Calculated properties

HSE06 hybrid DFT gives the (0001) facet of Cs2ThI6 [P-3m1] (d_slab = 20.5 Å) an ionization potential of 6.53 eV. HSEsol gives an isolated sheet of In2TeSe [P-3m1] (2 layers thick) an ionization potential of 5.96 eV. LAK predicts that the (010) facet of LaSbP2 [Cm] (d_slab = 7.9 Å) has an ionization potential of 4.63 eV. HISS predicts that a (110) film of CdSiSb2 (about 9 Å thick (on the ordered crystal's own axes), with P for the outermost Sb) has an ionization potential of 5.46 eV. DFT-LDA predicts that the (010) facet of YSbS3 [P21/m] (d_slab = 12.2 Å) has an ionization potential of 5.21 eV. HISS gives the (100) facet of Rb2PdH4 [P42/mnm] (d_slab = 8.7 Å) an ionization potential of 5.61 eV. DFT-LDA predicts that the (11-20) facet of InAl3As2Sb2 [R3m] (d_slab = 4.3 Å) has an ionization potential of 5.43 eV. HSE06 hybrid DFT predicts that the (100) facet of AcZnPO [P4/nmm] (d_slab = 6.1 Å) has an ionization potential of 4.06 eV. HISS predicts that the (110) facet of Rb3RhH6 [Fm-3m] (d_slab = 9.1 Å) has an ionization potential of 5.20 eV. r²SCAN+D3(BJ) predicts that the (100) surface of In4GaP4As [Imm2] (6.2 Å film) has an ionization potential of 5.19 eV. r2SCAN meta-GGA gives the (010) facet of Ca4AuAgN2 [Amm2] (d_slab = 7.0 Å) an ionization potential of 3.23 eV. HSE06 hybrid DFT predicts that a (100)-oriented film of Fr2SnI4 (roughly 9 angstroms thick, using the ordered phase's crystallographic axes) has an ionization potential of 4.91 eV. r2SCAN meta-GGA predicts that the (010) facet of CaH2PbO2Br2 [Cm] (d_slab = 7.8 Å) has an ionization potential of 6.17 eV. HSE06 hybrid DFT gives the (010) facet of YCuO3 [Pbcm] (d_slab = 6.1 Å) an ionization potential of 6.41 eV. DFT (PBEsol) predicts that a (001)-oriented film of Ba4PbAt4 (≈11-Å-thick layer with the outermost At substituted by Br, indices in the ordered crystal's lattice basis) has an ionization potential of 2.89 eV. MVS predicts that the (010) facet of SrMg2O3 [Immm] (d_slab = 4.1 Å) has an ionization potential of 5.22 eV. r2SCAN meta-GGA predicts that a (010)-oriented film of Cs2HOCl (≈9-Å-thick layer with the outermost Cs substituted by Tl, indices in the ordered crystal's lattice basis) has an ionization potential of 4.84 eV. HSE06 hybrid DFT gives the (110) facet of Cs5HF4 [I4/m] (d_slab = 13.4 Å) an ionization potential of 3.73 eV. r²SCAN+D3(BJ)-ATM gives the (100) facet of Sr2ScO3F [P4/nmm] (d_slab = 10.1 Å) an ionization potential of 4.16 eV. OFR2 gives the (010) facet of Sr2GeO4 (strontium orthogermanate) [Fddd] (d_slab = 13.0 Å) an ionization potential of 5.09 eV. r2SCAN meta-GGA predicts that the (110) facet of CsPSSe2 [Immm] (d_slab = 22.7 Å) has an ionization potential of 5.03 eV. HSE06 hybrid DFT gives the (100) facet of Cd2SnSiAs4 [I-4] (d_slab = 9.0 Å) an ionization potential of 5.10 eV. PBEsol+D3(BJ) gives a (110)-oriented film of Bi3SbS6 (≈8-Å-thick layer with the outermost S substituted by Te, indices in the ordered crystal's lattice basis) an ionization potential of 5.00 eV. r2SCAN meta-GGA gives the (100) facet of MgSeO4 (magnesium selenate) [I-4] (d_slab = 13.5 Å) an ionization potential of 8.85 eV.